Calculated properties

crystal; case; theory; remark; result
a-Ga2O3; "Ga atom (bonded to 4 O; to 5 O without the defect; 2.71 Å from the defect) at an O vacancy (charge +2; the missing O was bonded to 3 Ga; nearest metals Ga at 2.3 Å, Ga at 2.4 Å, Ga at 2.7 Å, Ga at 3.0 Å and Ga at 3.3 Å)"; LAK on r²SCAN geometries; "such values missed their lab check; a learned potential made the glass; the sign means little, as η is near 1"; C_Q(⁷¹Ga) 38.3 MHz
amorphous GaZnO_x (Ga/Zn = 1/2); "Ga atom (bonded to 4 O; 3.90 Å from the defect) at interstitial H (charge -1; as H on metal; nearest metals Zn at 1.6 Å, Zn at 1.8 Å, Zn at 2.8 Å, Zn at 3.2 Å and Ga at 3.3 Å)"; DFT (r2SCAN); "such values missed their lab check; a learned potential made the glass; usually not the lowest form at this charge; includes a lasting rearrangement of the glass; the sign means little, as η is near 1"; "C_Q(⁷¹Ga) -15.2 MHz; η (EFG) 1"
a-InGaZnO (In:Ga:Zn = 1:3:2); "Ga atom (bonded to 4 O; 3.09 Å from the defect) at interstitial H (charge -1; as H on metal; nearest metals Zn at 1.6 Å, In at 2.1 Å, Ga at 2.4 Å, Ga at 3.1 Å and Ga at 3.2 Å)"; DFT (r2SCAN); "such values missed their lab check; a learned potential made the glass; usually not the lowest form at this charge; includes a lasting rearrangement of the glass"; "C_Q(⁷¹Ga) 12.6 MHz; η (EFG) 0.10"
amorphous GaZnO_x (Ga/Zn = 5/1); "Ga atom (bonded to 5 O; 2.56 Å from the defect) at interstitial H (charge +1; as a hydroxyl; nearest metals Ga at 2.4 Å, Ga at 2.6 Å, Ga at 2.6 Å, Ga at 2.8 Å and Ga at 3.4 Å)"; DFT (r2SCAN); "such values missed their lab check; a learned potential made the glass; includes a lasting rearrangement of the glass; the sign means little, as η is near 1"; "C_Q(⁷¹Ga) 18.2 MHz; η (EFG) 1"
a-InGaZnO (In:Ga:Zn = 2:3:1); "Ga atom (with a share of the trapped electrons; neighbours O at 1.88, 1.89, 1.96 and 2.02 Å; nearest metal In at 2.63 Å; 1.99 Å from the defect) at an O vacancy (charge 0; the missing O was bonded to 1 In and 2 Ga; nearest metals In at 1.4 Å, Ga at 2.0 Å, Ga at 2.5 Å, Zn at 3.5 Å and Ga at 3.5 Å)"; LAK on r²SCAN geometries; "such values missed their lab check; a learned potential made the glass; the sign means little, as η is near 1"; "C_Q(⁷¹Ga) -12.0 MHz; η (EFG) 0.90"
InGaZnO4 (amorphous, low density, 5.53 g/cm³); "Ga atom (bonded to 4 O; 3.99 Å from the defect) at an O vacancy holding two H (charge +2; as one H on metal and a hydroxyl; the missing O was bonded to 3 In and 1 Ga; nearest metals Ga at 1.9 Å, In at 2.3 Å, In at 2.4 Å, In at 2.6 Å and In at 3.5 Å)"; HSE06 on r²SCAN geometries; "such values missed their lab check; a learned potential made the glass; includes a lasting rearrangement of the glass"; C_Q(⁷¹Ga) 18.5 MHz
amorphous In-Ga-Zn oxide (In:Ga:Zn = 1:4:1); Ga atom (bonded to 5 O at 1.90 to 1.99 Å), defect-free, quenched sample 2; r²SCAN with semicore states; "such values missed their lab check; a learned potential made the glass"; C_Q(⁷¹Ga) 22.6 MHz
amorphous In-Ga oxide (In:Ga = 1:5); "Ga atom (bonded to 5 O; 3.67 Å from the defect) at interstitial H (charge -1; as a hydroxyl; nearest metals Ga at 2.5 Å, Ga at 2.5 Å, Ga at 2.7 Å, Ga at 3.0 Å and Ga at 3.1 Å)"; HSE06 on r²SCAN geometries; "such values missed their lab check; a learned potential made the glass; metals trap two of the electrons, and in HSE06 such forms are almost never as stable as charge +1; includes a lasting rearrangement of the glass"; C_Q(⁷¹Ga) 27.0 MHz
a-InGaZnO (In:Ga:Zn = 2:1:1); "Ga atom (bonded to 5 O; to 4 O without the defect; 2.64 Å from the defect) at interstitial H (charge -1; as a hydroxyl; nearest metals Ga at 2.5 Å, Ga at 2.6 Å, In at 2.8 Å, Ga at 3.1 Å and Ga at 3.1 Å)"; LAK on r²SCAN geometries; "such values missed their lab check; a learned potential made the glass; it may ionize in a larger cell; metals trap two of the electrons, and in HSE06 such forms are almost never as stable as charge +1; includes a lasting rearrangement of the glass"; C_Q(⁷¹Ga) -25.3 MHz
a-InGaZnO (In:Ga:Zn = 1:2:1); Ga atom (bonded to 5 O at 1.82 to 1.99 Å), non-defective cell, melt-quench realization 1; HSE06 on r²SCAN geometries; "such values missed their lab check; a learned potential made the glass"; C_Q(⁷¹Ga) -16.1 MHz
amorphous In-Ga-Zn oxide (In:Ga:Zn = 3:1:2); "Ga atom (bonded to 5 O; 3.03 Å from the defect) at an O vacancy (charge 0; the missing O was bonded to 2 In, 1 Ga and 1 Zn; nearest metals Ga at 1.5 Å, In at 1.9 Å, Zn at 2.0 Å, In at 2.6 Å and Ga at 3.0 Å)"; LAK on r²SCAN geometries; "such values missed their lab check; a learned potential made the glass"; C_Q(⁷¹Ga) 11.4 MHz
a-InGaZnO (In:Ga:Zn = 3:1:1); "Ga atom (bonded to 4 O; 3.75 Å from the defect) at interstitial H (charge +1; as a hydroxyl; nearest metals Zn at 2.4 Å, Zn at 2.4 Å, In at 2.6 Å, Zn at 2.8 Å and Zn at 2.9 Å)"; DFT (r2SCAN); "such values missed their lab check; a learned potential made the glass"; "C_Q(⁷¹Ga) -24.1 MHz; η (EFG) 0.88"
amorphous InGaO_x (In/Ga = 1/1); Ga atom (bonded to 5 O at 1.89 to 2.09 Å), non-defective cell, melt-quench realization 3; LAK on r²SCAN geometries; "such values missed their lab check; a learned potential made the glass"; C_Q(⁷¹Ga) -13.2 MHz
a-InGaZnO (In:Ga:Zn = 4:2:3); "Ga atom (bonded to 5 O; 3.72 Å from the defect) at an O vacancy (charge 0; the missing O was bonded to 3 In; nearest metals In at 1.6 Å, In at 2.0 Å, In at 2.2 Å, Ga at 3.0 Å and Zn at 3.2 Å)"; DFT (r2SCAN); "such values missed their lab check; a learned potential made the glass"; "C_Q(⁷¹Ga) 17.6 MHz; η (EFG) 0.61"
a-InGaZnO (In:Ga:Zn = 10:1:1); "Ga atom (bonded to 4 O; 3.80 Å from the defect) at an O vacancy (charge 0; the missing O was bonded to 3 In; nearest metals In at 1.4 Å, In at 2.1 Å, In at 2.2 Å, In at 3.2 Å and In at 3.6 Å)"; DFT (r2SCAN); "such values missed their lab check; a learned potential made the glass"; "C_Q(⁷¹Ga) 13.4 MHz; η (EFG) 0.74"
a-InGaZnO (In:Ga:Zn = 2:1:2); "Ga atom (bonded to 5 O; 3.55 Å from the defect) at an O vacancy holding one H (charge +1; as H on metal; the missing O was bonded to 1 In, 1 Ga and 1 Zn; nearest metals Ga at 1.8 Å, Zn at 1.9 Å, In at 2.2 Å, In at 3.5 Å and Ga at 3.5 Å)"; HSE06 on r²SCAN geometries; "such values missed their lab check; a learned potential made the glass"; C_Q(⁷¹Ga) 16.4 MHz